Computed values

TaSeS2 (No. 11) by vdW-DF3-opt2 → ρ_calc 7.08 g/cm³, energy above the lowest-energy combination of other phases 38 meV per atom, DOS at the Fermi level 0.25 per eV per atom
MgPtCd2 (No. 225) by r2SCAN → ρ_calc 10.23 g/cm³, energy above the lowest-energy combination of other phases 108 meV per atom, E_coh 2.73 eV atom⁻¹, DOS at the Fermi level 0.28 per eV per atom
B8 AlP by r2SCAN → ρ_calc 3.01 g/cm³, energy above the lowest-energy combination of other phases 309 meV per atom, E_coh 3.93 eV atom⁻¹, DOS at the Fermi level 0.10 per eV per atom [experimental value: AlP (cubic, F-43m): density = 2.4 g/cm³ (300 K); AlP (zincblende, F-43m): cohesive energy = 4.2 eV per atom]
KCoTiO4 (No. 5) by r²SCAN+rVV10 → ρ_calc 3.90 g/cm³, energy above the lowest-energy combination of other phases 18 meV per atom, E_coh 5.56 eV atom⁻¹
CaZnAs4 (I41/a) by r2SCAN → ρ_calc 4.58 g/cm³, energy above the lowest-energy combination of other phases 170 meV per atom, E_coh 2.90 eV atom⁻¹
CuTh2Te6 (No. 6) by r²SCAN+rVV10 → ρ_calc 7.65 g/cm³, energy above the lowest-energy combination of other phases 17 meV per atom, E_coh 4.55 eV atom⁻¹, DOS at the Fermi level 0.10 per eV per atom
CaRh2PdB2 (No. 65) by r2SCAN → ρ_calc 7.79 g/cm³, energy above the lowest-energy combination of other phases 80 meV per atom, E_coh 5.49 eV atom⁻¹, DOS at the Fermi level 0.41 per eV per atom
scheelite-type AgReO4 by r2SCAN → ρ_calc 7.13 g/cm³, energy above the lowest-energy combination of other phases -147 meV per atom, E_coh 5.04 eV atom⁻¹ [experimental value: density = 7.05 g/cm³ (298 K)]
YScCo4Si4 (No. 123) by r2SCAN → ρ_calc 5.75 g/cm³, energy above the lowest-energy combination of other phases 4 meV per atom, E_coh 5.31 eV atom⁻¹, DOS at the Fermi level 0.39 per eV per atom
K2CdSnS4 (No. 7) by r2SCAN → ρ_calc 3.16 g/cm³, energy above the lowest-energy combination of other phases 17 meV per atom, E_coh 3.25 eV atom⁻¹ [experimental value: K2CdSnS4 (monoclinic): density = 3.209 g/cm³ (calculated from lattice parameters, X-ray)]
WSI4 (No. 79) by r²SCAN+D4 → ρ_calc 5.29 g/cm³
LaP3O9 (No. 14) by r2SCAN → ρ_calc 3.43 g/cm³, energy above the lowest-energy combination of other phases 7 meV per atom, E_coh 5.77 eV atom⁻¹ [experimental value: LaP3O9 (amorphous): density = 3.26 g/cm³ (melt-quenched glass)]
CaPd2Zn3 (No. 191) by PBEsol → ρ_calc 7.34 g/cm³, DOS at the Fermi level 0.41 per eV per atom
LiCu5Be(BF4)F12 (No. 1) by r²SCAN+rVV10 → ρ_calc 4.17 g/cm³, E_coh 4.30 eV atom⁻¹
LiHgSI (No. 33) by r²SCAN+rVV10 → ρ_calc 5.44 g/cm³, energy above the lowest-energy combination of other phases -8 meV per atom, E_coh 2.53 eV atom⁻¹
tetragonal KSbF6 (No. 132) by r²SCAN+rVV10 → ρ_calc 3.55 g/cm³, E_coh 3.93 eV atom⁻¹ [experimental value: KSbF6 (cubic, Ia-3): density = 3.457 g/cm³]